B2CaHfO6 (R-3c, No. 167)
functional: SCAN+rVV10
formation energy: -3.30 eV per atom

InHOSe (P21/m)
functional: MACE-MPA-0+D3(BJ) (machine-learned potential)
formation energy: -1.06 eV per atom

Br2NbTe2 (P-1, No. 2)
functional: HSE06+D3(BJ)
formation energy: -0.75 eV per atom

Al4As4HgS (R3m, No. 160)
functional: PBEsol
formation energy: -0.42 eV per atom

CSiTiV (P-3m1, No. 164)
functional: rMS-RPBEl
formation energy: -0.69 eV per atom

Heusler Fe2MnSi
functional: HSE06
remark: doubtful
formation energy: 0.17 eV per atom

AlCuNiPd (I-4m2, No. 119)
functional: r2SCAN
formation energy: -0.48 eV per atom

Ge2Pb (P-3m1, No. 164)
functional: AM05
formation energy: 0.22 eV per atom

NaRbAu2 (P4/mmm)
functional: r2SCAN+D3(BJ)
formation energy: -0.26 eV per atom

S7SeTa2W2 (P3m1, No. 156)
functional: LDA
remark: doubtful: it includes the strain energy of another functional's geometry
formation energy: -1.06 eV per atom

AlAuCu (Ama2, No. 40)
functional: r2SCAN
formation energy: -0.29 eV per atom

Cu6Se8SnW (F-43m, No. 216)
functional: PBEsol
formation energy: -0.28 eV per atom